First-principles data

film of largely disordered Al$_{3}$Zr on HfO$_{2}$, with 2 O/nm² at the interface by r²SCAN with HSE06 band edges (remark: a learned potential made the glass; doubtful) => Schottky barrier to the valence band 4.467 eV
ZnSe0.875Te0.125/Ge on Ge(110) by HSE06 + SOC => band offset VBM(ZnSe$_{0.875}$Te$_{0.125}$) − VBM(Ge) -1.278 eV, calculated energy gap of ZnSe$_{0.875}$Te$_{0.125}$ 2.082 eV, calculated energy gap of Ge 0.716 eV